parallel bilayer of CdI2-type ZnBr2 on PtSe2 in AbC CaB stacking, stacking notation starts at the bottom, capitals mark anions, common in-plane lattice imposed on the layers by LDA (remark: not checked against measurements) -> ΔE_stack vs. AbC AbC 56.19 meV per unit cell, vertical distance between the nearest atomic planes of adjacent layers 3.736 Å, electrostatic potential jump from the vacuum below to the vacuum above 107.2 mV
monolayer MgCl2 on monolayer PtSe2 (parallel, AbC BcA stacking), stacking notation starts at the bottom, capitals mark anions, common in-plane lattice imposed on the layers by HSE06-D3(BJ) on r2SCAN+rVV10 geometries (remark: not checked against measurements; sensitive to the layer spacing, which this method didn't relax) -> ΔE_stack vs. AbC AbC -0.19 meV per unit cell